DFT results

We ran HSE06-D3(BJ)//r2SCAN+rVV10 on a neutral Si atom on Ga's site in hydrogen-covered GaN(000-1) (fractional H surface coverage 0.75, slab supercell with 1.05 nm² surface area per side) (remark: r2SCAN+rVV10 missed its lab check; its electronic state is in doubt; the polar slab has an unscreened field) and found that its segregation energy from the 6th to the 2nd atomic layer, negative if favorable is -0.19 eV and its segregation energy from the sixth to the fourth atomic layer, negative if favourable is -0.02 eV.
When gaseous Sn(nBu)Cl3⁻ (doublet, anion of: butyltrichlorotin) is calculated with ωB97X-D3(BJ), the lowest Hirshfeld spin population on a single Cl atom is 0.07 and the highest Hirshfeld-partitioned spin population at a single Cl center is 0.17.
When SiHCl(ads) → SiCl(ads) + H(ads) on Ti₅Si₃(0001) with mixed Si/Ti termination is calculated with harmonic transition-state theory on RPBE//rev-vdW-DF2 (remark: its magnetic state may differ from rev-vdW-DF2's; the program warned about an electronic state; the barrier may be too low, as DFT didn't follow the whole path), the 300 °C reverse rate constant per site at unit coverages, log10(k/s⁻¹) is 1.7.
When Mg-doped polar orthorhombic HfO₂ (Pca2₁) with Mg on 3.12% of cation sites and charge-compensating vacancies on 1.56% of O sites ((111) thin film, in-plane biaxial strain +2%, one Hf₃₁MgO₆₃ quasirandom supercell, homogeneous ferroelectric switching with the path passing through the tetragonal polymorph) is calculated with HSE06 on r2SCAN+rVV10 geometries (remark: the tetragonal structure is distorted), the calculated energy band gap (at the transition state) is 5.9 eV.
When a Ti_Si center in beta-silicon nitride (charge -1, spin 1/2, about Cs symmetry, nucleus: N with 2 Si at 1.67 Å and 1 Ti at 1.94 Å, 1.94 Å from the atom with the most spin) is calculated with r2SCAN on HSE06 geometries (remark: in a test radical the isotropic part was over 25% off the all-electron value), the isotropic part of the nitrogen-14 hyperfine tensor is -3.58 MHz and the dipolar hyperfine coupling T of ¹⁴N (A∥ = A_iso + 2T) is -0.71 MHz.
When the conversion of aqueous [Zn(C₃H₄N₂)(H₂O)₅]²⁺ to [Zn(C₃H₄N₂)(OH)(H₂O)₃]⁺ and H⁺ accompanied by loss of one H₂O (ligand, in any protonation state: pyrazole) is calculated with ωB97M-V/SMD//B3LYP-D4 with 12 explicit outer waters plus a DLPNO-CCSD(T) correction found without them (remark: the same calculation in ωB97M-V/SMD missed its lab check; the method's mean absolute error on like measurements is 1.9 log units), the acid ionization constant (pK_a) at 25 °C is 7.0.
When the reaction Si-O + HBr → Si-Br + H-O of one molecule with one Si-O bond in glassy SiO₂ (at one Si–O–Si linkage of 143°, 1.62 Å breaking bond selected for a low-energy final state, target Si bonded to 4 O, leaving O to 2 Si) is calculated with transition-state theory on r2SCAN+rVV10 (remark: not checked against measurements; a learned potential made the glass; may be several orders of magnitude too high; no tunnelling or back reaction), the log10(k/s⁻¹) at 25 °C, with the molecule already next to the bond is -13.2 and the lg r at 25 °C (reaction frequency r per bond in s⁻¹, gas uptake equilibrated at 1 bar) is -15.1.
When a Zn atom (bonded to 3 O; to 4 O without the defect; 1.85 Å from the defect) at an O vacancy (charge 0; the missing O was bonded to 2 In and 2 Zn; nearest metals In at 1.7 Å, Zn at 1.9 Å, In at 2.1 Å, Zn at 2.1 Å and Ga at 3.4 Å) in InGaZnO₄ (amorphous, low density, 5.24 g/cm³) is calculated with r²SCAN (remark: not checked against measurements; a learned potential made the glass; with the core hole its sign may differ), the Zn 1s XPS binding energy shift (initial-state approximation) referenced to the mean of all Zn sites in the defect-free film is 0.87 eV and the Zn 1s BE shift (initial state only, same atom, defective minus pristine) is 0.72 eV.
When the surface reaction SiCl₃I(a) → SiCl₂I(a) + Cl(a) on the Si termination of HfSi(210) (unit cell axes b < c < a) is calculated with harmonic transition-state theory on rev-vdW-DF2 (remark: this method missed its lab check on barriers; it probably has a faster way to split; no saddle was found on the path), the 300 °C reverse rate constant per site at unit coverages, log10(k/s⁻¹) is 3.3 and the log10 of the reactive sticking coefficient at 300 °C is 0.0.
We ran harmonic transition-state theory on optB88-vdW//rev-vdW-DF2 on the reaction SiH3SiH2SiH2* → SiH3SiH2* + SiH2* on Si-terminated C54-TiSi2(111) (remark: the same calculation in rev-vdW-DF2 missed its lab check on barriers) and found that its log10 of the forward rate constant in s⁻¹ at 200 °C is 7.2, its log10 of the forward rate constant in s⁻¹ at 300 °C is 8.3, its log10 of the forward rate constant in s⁻¹ at 400 °C is 9.0 and its 300 °C reverse rate constant per site at unit coverages, log10(k/s⁻¹) is 6.5.
We ran r²SCAN on Hf on Si's site in NiSi (Pnma) and found that its point-defect relaxation volume from a 192-site supercell calculation is 8.9 Å³, its shortest defect–Ni distance is 2.43 angstrom, its off-center displacement of the Hf defect atom is 0.32 angstrom and its Bader charge on the Hf point-defect atom is 1.67 e.
When a •N≡Ga3 center near the SiO₂ interface with polar GaN surfaces (1.0 Å into the GaN from interface 2, the N face, (000-1), of GaN against SiO2, total charge 0, reaction: N• + H2 → N-H + H) is calculated with RPBE + transition-state theory with a kT/h prefactor (remark: one path at one site in one model; the reactants have a lower arrangement; not checked against measurements), the lg(k_f/s⁻¹), ZPE-corrected, at 125 °C is 10.5 and the lg(k_f/s⁻¹), ZPE-corrected, at 400 °C is 11.7.
When the reaction O-H* + SiMe3(NMe2) → O-SiMe3* + HNMe2 (first ligand exchange) on AlN(10-10) with full OH coverage of the surface Al sites and full H coverage of the surface N sites (one per site) (periodic surface cell, 0.93 nm²) is calculated with r2SCAN+rVV10, the zero-point vibrational energy (ZPVE) correction to the barrier height, measured from the adsorbed state is 0.01 eV, the ZPE correction to the transition state energy, referenced to the separated reactants is 0.02 eV, the change in zero-point energy on adsorption, before reaction is 0.00 eV and the zero-point energy correction to the reaction energy from the separated reactants to the separated products is 0.05 eV.
We ran r2SCAN+rVV10//rev-vdW-DF2 on Ru(0001) with adsorbed CHCHO (remark: the same calculation in rev-vdW-DF2 missed its lab check) and found that its energy of formation from CH₄(g), H₂O(g) and H₂(g) is 1.96 eV.
When bis(acetylacetonato)dioxomolybdenum adsorbed on amorphous MoO₃ with 4.1 OH/nm² (model of the native oxide on Mo) (simulation cell cross-section 1.46 nm²) is calculated with r2SCAN+rVV10 (remark: not checked against measurements; one patch of a glass that a learned potential made), the ΔE_ads for the molecularly adsorbed state (negative = stable) is -1.75 eV.
When an ordered monolayer of the phosphonic acid C11H25O3P (R-PO(OH)2 → RPO3H* + H*, R = undecyl, H* on a surface anion) on clean alpha-Al₂O₃ (0001) (3.41 molecules per square nanometre, with 2 in the computational cell) is calculated with rev-vdW-DF2 (remark: this kind of calculation missed its lab check; such changes were mostly too negative; protons moved, so the layer isn't quite the equation's product; includes a rearrangement of the surface), the work function shift ΔΦ on coating (vacuum-level step, excluding band bending) is 0.05 eV.
We ran HSE06-D3(BJ)//r2SCAN+rVV10 on the reaction O-H* + Ru(EtCp)2 → O-Ru(EtCp)* + EtCpH (Ru(EtCp)2 = bis(ethylcyclopentadienyl)ruthenium) at a full inhibitor layer of butanethiol (bound by BuSH + OH* → C4H9S* + H2O; 3.0 per nm²) on hydroxylated m-ZrO₂(-111) with 4.5 bridging OH/nm² (simulation cell cross-section 1.33 nm²) (remark: not checked against measurements; other bonds change too) and found that its ΔE, separated reactants → adsorbed products is 0.46 eV and its reaction energy between isolated reactants and isolated products is 1.15 eV.
We ran r2SCAN-D4/SMD//B3LYP-D4 with no outer waters and a literature proton hydration energy on the aqueous half-reaction [WO3(OH)]⁻ + 2 H2O + e⁻ ⇌ [WO(OH)5]²⁻ (remark: the same calculation in ωB97M-V/SMD missed its lab check; the method's mean absolute error on like measurements is 0.26 V) and found that its standard reduction potential E° versus the standard hydrogen electrode is -2.04 V.
We ran a collision-limit estimate on ωB97M-V//PBE0-D3(BJ) on the gas-phase reaction RhCp(C2Me2)(CO) → RhCp(C2Me2) + CO (C2Me2: 2-butyne) (remark: not checked against measurements) and found that its log10 of an upper bound on the high-pressure rate constant in s⁻¹ at 200 °C is 5.5, its log10 of an upper bound on the high-pressure rate constant in s⁻¹ at 300 °C is 7.6 and its log10 of an upper bound on the high-pressure rate constant in s⁻¹ at 400 °C is 9.1.
We ran r2SCAN ΔSCF on r2SCAN+rVV10 geometries on an O atom (in CO; bonded to C) of reacted COS (split into CO (on Ir) and S (on Ir)) on Ir(111)-(2×2) with 0.25 ML of O in fcc sites (surface concentration Γ = 0.98 nm⁻²) (remark: its lab check passed, but had no case like this; other products may be lower) and found that its O 1s core-level binding energy (CLBE, Fermi-level reference, aligned to one measured peak) is 532.16 eV.
We ran PBEsol on Ca:HfO₂ in the antipolar Pbca phase, 3.12 cation% Ca, with compensating V_O on 1.56% of O sites (coherent with the (111) plane of the polar phase at -2% biaxial strain, in its own most stable orientation, one SQS supercell (Hf₃₁CaO₆₃)) (remark: not checked against measurements) and found that its shortest pseudocubic lattice parameter is 4.966 angstrom, its second-longest pseudocubic lattice parameter is 5.034 angstrom and its long-axis lattice parameter of the pseudocubic cell is 5.188 angstrom.
We ran binary-encounter-Bethe (BEB) theory on Hartree-Fock orbitals with an ωB97M-V threshold on gaseous RhCp(CNMe) (name: (cyclopentadienyl)(methyl isocyanide)rhodium) (remark: not checked against measurements; Hartree-Fock's electronic state may differ from DFT's; a ground state's spin is unsure) and found that its maximum total electron-impact ionization cross section is 23.4 Å² and its peak position of the electron-impact ionization cross section is 75 eV.
When Pca2_1 HfO₂:(Gd,Sc) with 3.12% Gd and 3.12% Sc on the cation sublattice and 1.56% charge-compensating V_O on the O sublattice (mechanically free, single Hf₃₀GdScO₆₃ SQS, monodomain, long axis as 1, polarization as 3, sign of P taken from the fluorite reference) is calculated with r²SCAN (remark: not checked against measurements), the piezoelectric modulus d33 is -1.5 pm/V, the piezoelectric modulus d31 is -3.4 pm/V, the piezoelectric modulus d32 is -1.6 pm/V, the piezoelectric modulus d15 is -3.1 pm/V, the piezoelectric modulus d24 is 7.0 pm/V and the d33,f with in-plane substrate clamping, along c is -2.94 pm/V.
When CH₃* on Al/Co-terminated CoAl(110) is calculated with r2SCAN+rVV10//rev-vdW-DF2 (remark: the same calculation in rev-vdW-DF2 missed its lab check on binding energies; the slab's lower magnetic state isn't used), the harmonic Gibbs free energy of adsorption at 10 Pa and 200 °C is -1.09 eV, the harmonic Gibbs free energy of adsorption at 10 Pa and 300 °C is -0.85 eV and the harmonic Gibbs free energy of adsorption at 10 Pa and 400 °C is -0.60 eV.
When Al:Hf₀.₅Zr₀.₅O₂ in the antipolar Pbca phase, 6.25 cation% Al, with compensating V_O on 1.56% of O sites (coherent with the (111) plane of the polar phase at 0% biaxial strain, in its own most stable orientation, one SQS supercell (Hf₁₅Zr₁₅Al₂O₆₃)) is calculated with HSE06 on r2SCAN+rVV10 geometries (remark: not checked against measurements), the highest occupied energy level vs. that of the ferroelectric Pca2_1 film, aligned on the anions is 0.01 eV and the anion-aligned conduction band edge, with the polar Pca21 film's conduction band edge as zero is 0.17 eV.
When a substrate-free HfO₂ film 5 cation layers thick, cut parallel to the (-111) plane of the monoclinic P21/c crystal (4 O replaced by 2 F apiece on each surface per 44 Å² cell) is calculated with r2SCAN+rVV10 (remark: not checked against measurements), the average surface M–O_3c bond length is 2.06 angstrom, the average Bader charge on surface O atoms bonded to 3 cations is -1.25 e, the average surface M–O_4c bond length is 2.19 angstrom and the average Bader charge on surface O atoms bonded to 4 cations is -1.32 e.
When the gas-phase dissociative ionization e⁻ + PtMe → Pt + CH3⁺ + 2 e⁻ is calculated with CCSD(T)//ωB97X-D3(BJ) (remark: not checked against measurements; a ground state's spin is unsure), the thermochemical threshold at 0 K is 12.78 eV.
We ran PBE0-D3(BJ) on r2SCAN+rVV10 geometries on one H2 molecule in hydrogenated amorphous silicon nitride (SiN:H) with 20% H (modelled as Si44N62H26) (at one cell's bottleneck, in a ring of 10 Si and 10 N atoms, centred 1.68 Å from the nearest atom of the undisturbed glass, closest contact H to H 1.94 Å) (remark: not checked against measurements; the glass is a bond-switching model) and found that its activation energy for permeation, from the gas phase to the top of the easiest path through the glass is 0.34 eV and its diffusion energy barrier ΔE_diff (top of the easiest pathway through the glass, with the lowest-energy site as zero) is 0.53 eV.
We ran r²SCAN on monoclinic Ga₂O₃ (β phase, C2/m) with a substitutional W density of 9.5×10²⁰/cm³ (2.5% of the Ga lattice sites) (periodic neutral impurity centers, 6 O in the first coordination shell, pristine r2SCAN lattice vectors, non-SOC calculation) (remark: not checked against measurements; dopant states pin the Fermi level, so the carrier count is an estimate) and found that its mean energy of the majority-spin W d level in the conduction band (above the valence band edge) is 3.40 eV, its bottom of the majority-spin W d level in the conduction band (above the valence band edge) is 3.36 eV, its top of the majority-spin W d level in the conduction band (above the valence band edge) is 3.45 eV, its filling of the majority-spin W d level in the conduction band is 96 % and its share on W of the majority-spin W d level in the conduction band is 77 %.
We ran CCSD(T)//ωB97X-D3(BJ) on the process IrCl₂(g) + e⁻ → IrCl(g) + Cl⁺(g) + 2e⁻ (remark: not checked against measurements) and found that its thermochemical threshold at 0 K is 16.86 eV.
We ran HSE06 on r2SCAN geometries on amorphous Al₂SiO₅ with one added Mg atom (charge state 0, averaged over the lowest-energy site in each cell) (remark: not checked against measurements; a learned potential made the glass) and found that its solution energy relative to a free magnesium atom is -1.48 eV.
When non-polar orthorhombic (Pbcn) HfO2 with Al on 6.25% of the cation sites and F on 3.12% of the anion sites (stress-free, one quasi-random Hf30Al2O62F2 cell) is calculated with HSE06 on r2SCAN+rVV10 geometries (remark: not checked against measurements), the calculated energy band gap (counting any defect levels) is 6.4 eV.